Simulation summary

Task: estimate the r²SCAN result for an O atom (of a hydroxyl; neighbours Zn at 1.87 Å (which has 4 O), Zn at 1.93 Å (4 O); H at 0.989 Å; 0.99 Å from the defect) at interstitial H (charge +1; as a hydroxyl; nearest metals Zn at 2.4 Å, Zn at 2.5 Å, Zn at 2.7 Å, In at 3.1 Å and Ga at 3.4 Å) in low-density amorphous InGaZnO4 (5.53 g/cm³) (remark: such values missed their lab check; a learned potential made the glass; includes a lasting rearrangement of the glass; the sign means little, as η is near 1).
Answer: quadrupole coupling C_Q of ¹⁷O 4.97 MHz and field-gradient asymmetry η 0.87